Computed values

clean α-Al2O3(0001) surface, C atom (bonded to H and 2 C; one of 4 alike) of intact adsorbed benzotriazole, coverage 0.73 per nm² / PBEsol ΔSCF on r2SCAN+rVV10 geometries (remark: its lab check passed, but had no case like this; less sure, as electrons probably drifted into a level that the hole pulls down) / C 1s BE (vs. E_vac of the adsorbate-free surface, one-point calibration to experiment): 290.25 eV
adsorbate-free Mo(110) surface, ordered monolayer of the phosphonic acid C11H25O3P (R-PO(OH)2 → RPO3H* + ½ H2, R = undecyl) / BEEF-vdW on rev-vdW-DF2 geometries (remark: this kind of calculation missed its lab check) / surface coverage that minimizes the energy per molecule (out of 3.58, 4.09 and 4.77): 4.77 molecules/nm²
reaction Sc(Cp)* → Sc(cyclo[CCHCHCHCH])* + H* on Sc/Si-terminated ScSi(010) (axes c < a < b) / harmonic transition-state theory on RPBE//rev-vdW-DF2 (remark: the program warned about an electronic state) / log10(k_f/s⁻¹) at 200 °C: 4.5 / log10(k_f/s⁻¹) at 300 °C: 6.0 / log10(k_f/s⁻¹) at 400 °C: 7.0 / log10 of the reverse rate coefficient in s⁻¹ per surface site at 300 °C, for unit coverages of the reacting species: 5.3
parallel-plate capacitor of wurtzite-type Al0.67Sc0.33N(0001) with both Ta(111) plates grounded, 8 cation planes thick, ordered alloy with zigzag chains of the rarer cation, bcc Ta strained to fit the film, single domain / r2SCAN+rVV10 (remark: not checked against measurements) / mean cation–anion relative polar displacement along the plane normal in the bulk: 0.50 Å